Computed values

crystal	space group	functional	remark	result
SnHg2Cs2I4	I4/mmm, No. 139	r2SCAN+rVV10	-	per-atom electron population of the occupied Cs(5p) states 6.0; cesium 5p band centre (filled states only, Fermi level at zero) -8.86 eV; per-atom electron population of the occupied Hg(5d) states 10; mercury 5d band centre (filled states only, Fermi level at zero) -6.56 eV; per-atom electron population of the occupied Sn(5s) states 1.9; tin 5s band centre (filled states only, Fermi level at zero) -6.41 eV
ordered Hf0.5Zr0.5PtCuIn	P-4m2, No. 115	DFT (r2SCAN)	-	bare plasma frequency ωpl 3.36 eV; √⟨v_F²⟩ 4.69 ×10⁵ m/s; resistivity–mean free path product (ρλ) 21.5 ×10⁻¹⁶ Ω m²; lowest plasma frequency ωp 3.25 eV; highest plasma frequency ωp in any direction 3.41 eV; electrical resistivity times electron mean free path (ρ·λ) for transport along the best axis 20.9 ×10⁻¹⁶ Ω m²
ordered Ba0.75Sr0.25Mg2	R3m, No. 160	DFT (r2SCAN)	-	per-atom electron population of the occupied Ba(5p) states 6.0; barium 5p band centre (filled states only, Fermi level at zero) -14.11 eV
ZnTiHf	I4mm, No. 107	DFT (r2SCAN)	-	calculated bandgap energy 0.00 eV
PbNa2F6	P42/mnm, No. 136	DFT (r2SCAN)	-	me* 1.00 m₀
GeSe	I4/m, No. 87	r2SCAN+rVV10	-	conduction-band density-of-states effective mass 0.37 m₀; NC (300 K) 5.6e+18 cm⁻³; CB1–CB2 separation 0.77 eV; valence-band hole effective mass 0.92 m₀; density-of-states mass md* for holes 5.3 m₀; effective density of states in the valence band at 300 K 3.1e+20 cm⁻³
Pt3PrB	P4mm, No. 99	DFT (r2SCAN)	-	intensity reflection coefficient at 450 nm 56 %; intensity reflection coefficient at 550 nm 57 %; intensity reflection coefficient at 633 nm 63 %; intensity reflection coefficient at 650 nm 62 %
CsPmSe2O8	P-3, No. 147	DFT (r2SCAN)	4f levels left out	energy above the convex hull 0.0 meV per atom; ρ 3.91 g/cm3